Formula & Symmetry & Case & Functional & Average volume per atom [Å^3/atom] \\
\hline
NaSrZrBiO$_6$ & F$\bar{4}$3m & - & MS0 & 14.2 \\
Zn3Se2Te & I-4m2 & +3% uniaxial strain along [100] & DFT-PBEsol & 24.5 \\
Mn$_3$CoFe$_6$Ni$_6$ intermetallic & I4mm & [001] axis strained uniaxially by -1.5% & MACE-MPA-0 (machine-learned potential) & 11.6 \\
Pb$_4$Bi$_4$Se$_5$Te$_5$ & Pm & +0.8% isotropic strain within the (001) plane & r2SCAN+rVV10 & 32.0 \\
Ca$_2$Pt$_2$In intermetallic & C2/c & +1.5% isotropic strain within the (100) plane & DFT-r2SCAN & 23.0 \\
Ag$_2$In$_2$S$_3$Te & C2 & - & SG4 & 25.8 \\
Pb$_5$S$_2$SeTe$_2$ & I4mm & - & MACE-MPA-0 (machine-learned potential) & 31.7 \\
Sn4Ge5Si5 & R3m & -1% biaxial strain in the (0001) plane & DFT-PBEsol & 24.6 \\